Q: What does PBE+U give for Ga12PdEu4 (Im-3m)?
A: The E_form is -0.43 eV per atom.

Q: What does r2SCAN give for ordered Sn0.5Ge0.5Se (P4/mmm)?
A: The E_form is -0.24 eV per atom.

Task: estimate the BLYP result for InSc3Al2N6 (P3m1) (remark: doubtful: it includes the strain energy of another functional's geometry).
Answer: E_form -1.29 eV per atom

Q: What does PBE+D3(BJ) give for Mo2NbReS8 (P-6m2)?
A: The E_form is -0.90 eV per atom.

Task: estimate the PET-OMat-S (machine-learned potential) result for Ga2FeMn (P4/mmm).
Answer: E_form -0.10 eV per atom

Q: What does PBE give for ordered MoS1.75Se0.25 (Cm) (remark: doubtful: it includes the strain energy of another functional's geometry)?
A: The E_form is -0.86 eV per atom.

Q: What does SevenNet-0 (machine-learned potential) give for CuAuCs2O4 (Amm2)?
A: The E_form is -0.91 eV per atom.

Q: What does LDA give for GeBiSbSe4 (R3m)?
A: The E_form is -0.24 eV per atom.

Q: What does r2SCAN+rVV10 give for galena (lead(II) sulfide) (rock-salt (B1) input geometry)?
A: The E_form is -0.74 eV per atom.
Experimentally, PbS (Fm-3m) has a formation enthalpy of -100.4 kJ/mol (298 K).

Task: estimate the TPSS result for GeInSb3Te7 (P3m1) (remark: doubtful: it includes the strain energy of another functional's geometry).
Answer: E_form -0.15 eV per atom

Task: estimate the PW91 result for CuZnS2 (C2/m).
Answer: E_form -0.32 eV per atom

Task: estimate the MACE-MPA-0 (machine-learned potential) result for Ag3NaS2 (Fd-3m).
Answer: E_form -0.36 eV per atom